Computed values

When gold diffusion along the coincidence-site-lattice interface between rhodium (111) and titanium-terminated TiN(111) (16:13 heterointerface supercell, azimuthal angle 13.9°, misfit strain of -0.4% and -0.4% accommodated in TiN) is calculated with DFT (r2SCAN) (remark: this method missed its lab check; an idealized interface; metastable, as the host can rebuild around the defect), the energy of the pair of substitutional Au and a vacancy on Rh sites above the most stable state of Au there is 1.29 eV.